1. clean Rh(111) single-crystal surface, ordered monolayer of the carboxylic acid C11H5F17O2 (R-COOH → RCOO* + ½ H2, R = 1H,1H,2H,2H-perfluorodecyl), coverage 2.68 molecules nm⁻², 1 per surface cell: rev-vdW-DF2 gauche defect count of the molecular tails 1 per cell, average number of bonds to the surface 2 per molecule, average O(molecule)–Rh(surface) bond distance 2.08 Å
2. pristine (110) face of NiAl, ordered monolayer of the phosphonic acid C11H26NO3P (R-PO(OH)2 → RPO3H* + ½ H2, R = 11-aminoundecyl), coverage 3.46 molecules nm⁻², 2 per surface cell: rev-vdW-DF2 gauche defect count of the molecular tails 0 per cell, average number of bonds to the surface 2 per molecule, average O(molecule)–Al(surface) bond distance 1.89 Å
3. bare monoclinic WO₃(001) substrate, ordered monolayer of the phosphonic acid C6H6F9O3P (R-PO(OH)2 → RPO3H* + H*, R = 1H,1H,2H,2H-perfluorohexyl, H* on a surface anion), coverage 1.84 molecules nm⁻², 1 per surface cell: rev-vdW-DF2 (remark: protons moved, so the layer isn't quite the equation's product) gauche defect count of the molecular tails 0 per cell, average number of bonds to the surface 1 per molecule, O–W adsorption bond length (O of the molecule, W of the surface) 2.14 Å